Calculated properties

Q: What does r2SCAN give for TiGe3N5 (R-3m)?
A: The E_form is -0.5 eV per atom.

Q: What does r2SCAN give for trigonal V6C5?
A: The net magnetic moment μ is 0.0 μ_B/atom.